First-principles data

optB88-vdW run on Ca2NiAuIn4 (Amm2) (remark: doubtful: it includes the strain energy of another functional's geometry) finished: E_mix (ref. CaNiIn₂ and CaAuIn₂, both Cmcm) = 6.874 meV atom⁻¹